First-principles data

DFT-HSE06 predicts that Ni on Si's site in 4H-SiC in P63mc (4H polytype, charge -1, spin 3/2, on the hexagonal site of Si, about C3v symmetry, nucleus: C with 4 Si at 1.87 to 1.90 Å, 4.76 Å from the atom with the most spin, mean of 6 alike) has an isotropic ¹³C hyperfine coupling a of 2.96 MHz, an axial ¹³C hyperfine coupling b (A∥ = a + 2b) of 0.84 MHz, a net spin on the atom (in its Voronoi cell) of 0.019 electrons, a net s spin on the atom (in its PAW sphere) of 0.002 electrons and a net p spin on the atom (in its PAW sphere) of 0.011 electrons.